DFT results

V_O near the a-HfO2/a-In3GaZn2O8 interface (d_int = 5.1 Å (in a-HfO2, from interface #1)) was studied in DFT-HSE06 (remark: one site in one model; shallow levels aren't counted; the defect moves or rebonds away from this site; a lower structure may be missing), where its most stable charge state over the full EF range of the a-In3GaZn2O8 bandgap equals 2 e.